formula; symmetry; case; method; calculated band gap Eg [eV]
Ga2AuBa; No. 63; (001) surface, 7.2 Å thick; DFT-HSE06; 0.0